Simulation summary

NiGe (space group C2/m), +1.5% biaxial strain in the (001) plane, other dimensions held
functional: HSE06
D(E) averaged from about 0.2 eV below to about 0.2 eV above E<sub>F</sub>: 0.249 states/eV per atom
strain energy: 6.340 meV per atom
avg. in-plane stress (+ = tension): 4.987 GPa

SnMg<sub>2</sub>O<sub>4</sub> (space group C2/m)
functional: CAM-B3LYP
calculated band gap E<sub>g</sub>: 7.41 eV

Mo<sub>2</sub>Ta<sub>3</sub>CN<sub>4</sub> (space group P3m1)
functional: r2SCAN+SOC
D(E) averaged from about 0.2 eV below to about 0.2 eV above E<sub>F</sub>: 0.220 states/eV per atom

LaKO<sub>2</sub> (space group P6<sub>3</sub>/mmc)
functional: r²SCAN
remark: doubtful
directionally averaged hole effective mass (harmonic mean): 1.831 m0

Si<sub>6</sub>C<sub>5</sub>Sn (space group P3m1), at 0.5 GPa
functional: HSE06
calculated band gap E<sub>g</sub>: 0.00 eV

CrTaGe (space group P-62m)
functional: PBEsol+SOC
D(E) averaged from about 0.2 eV below to about 0.2 eV above E<sub>F</sub>: 0.558 states/eV per atom

ScGaO<sub>3</sub> (space group R3m)
functional: B3LYP
calculated E<sub>g</sub> (direct): 3.982 eV

FePdSe4 (space group C2/m), spins parallel
functional: HSE06
net magnetization: 0.36 Bohr magnetons per atom

Ru<sub>2</sub>DyBP (space group Cmcm)
functional: HSE06
D(E) averaged from about 0.2 eV below to about 0.2 eV above E<sub>F</sub>: 0.343 states/eV per atom
spin polarization ratio near the Fermi energy: -1.76 %
largest on-site spin moment: 5.016 Bohr magnetons

BiPbAg<sub>4</sub> (space group F-43m)
functional: r2SCAN+SOC
formation energy per atom: 0.08 eV per atom

Cs2K2ZrSe4 (space group C222)
functional: optB88-vdW
formation energy per atom: -1.42 eV per atom

C<sub>6</sub>H<sub>6</sub>O<sub>4</sub> (space group P2<sub>1</sub>), at 4 GPa
functional: r2SCAN+D3(BJ)-ATM
calculated E<sub>g</sub> (direct): 3.358 eV